First-principles data

[LDA] PdNi6 (11-20) in R-3m, no. 166, thickness t = 6.3 Å: E_vac − E_F = 4.69 eV
[WC] NiAgCu5 in R3m, (11-20) surface, 6.5 Å film: E_vac − E_F = 4.20 eV